r²SCAN+U and HSE06 predicts that Ni(VO)2(PO4)2 [P21/c] has a frequency of the most intense IR-active phonon of 792 1/cm, a maximum IR mode intensity of 3594 km/mol, a total infrared intensity of 16857 km/mol and an ω$_{LO}$,max of 1212 1/cm.
r²SCAN+U gives Mn$_4$CoO$_8$ [C2/m] (remark: may be too low, without LO-TO splitting) a highest lattice vibrational frequency of 658 1/cm.
DFT (r2SCAN) gives Ca$_6$N$_2$Se$_3$ [R$\bar{3}$c] an average on-site force constant of Ca of 101 N/m, an average on-site force constant of N of 140 N/m and an average on-site force constant of Se of 72 N/m.
r²SCAN and r²SCAN+rVV10 predicts that Sr3Al2As4 [C2/c] has a high-frequency dielectric constant of 8.02, an ε$_0$ − ε$_∞$ of 7.09, a refractive index n of 2.83, a birefringence magnitude of 0.142, a sub-bandgap reflectance of 0.228 and an optical polarizability of 40.1 Å³ per formula unit.